First-principles data

Compound	System	Theory	Remark	Quadrupole coupling C_Q of ¹¹⁵In [MHz]	Field-gradient asymmetry η
low-density non-crystalline InGaZnO4 (mass density 5.24 g/cm³)	In atom (with a share of the trapped electrons; neighbours O at 2.12, 2.20, 2.30 and 2.44 Å; nearest metal Zn at 2.60 Å; 1.69 Å from the defect) at an O vacancy (charge 0; the missing O was bonded to 1 In, 1 Ga and 1 Zn; nearest metals Zn at 1.7 Å, In at 1.7 Å, Ga at 2.8 Å, In at 3.1 Å and Ga at 3.3 Å)	r2SCAN	such values missed their lab check, which had only other elements; a learned potential made the glass; the sign means little, as η is near 1	287	0.89